Simulation summary

hafnium zirconate (Cmmm) by GLLB-SC (remark: doubtful) → electron effective mass m* 1.01 m₀
Ca2O8TeW (I-4), -3% biaxial strain parallel to (100) by r2SCAN meta-GGA → electron effective mass m* 1.18 m₀